[r2SCAN] Ca2Nb2O7 (calcium pyroniobate) in #9: ε∞ = 4.68, lowest Γ-point optical vibrational wavenumber = 45 cm⁻¹, max. Gamma-point phonon frequency (incl. LO/TO splitting) = 913 cm⁻¹, average frequency of the IR-active modes = 70 cm⁻¹, ionic contribution to the static dielectric constant = 94.8